Computed values

[r²SCAN on HSE06 geometries] monoclinic hafnium oxide (#14), scandium–nitrogen complex (ScHf–NO), charge -1, spin 1/2, on the O site with 4 Hf at a mean 2.20 Å, about C1 symmetry, nucleus: Hf with 6 O at 2.08 to 2.24 Å and 1 N at 2.19 Å, 2.19 Å from the atom with the most spin (remark: this charge is never the stable one; the isotropic part lacks core polarization): isotropic hyperfine coupling constant of ¹⁷⁷Hf = -21.0 MHz, ¹⁷⁷Hf dipolar HFC A_dip (A∥ = A_iso + 2A_dip) = -0.97 MHz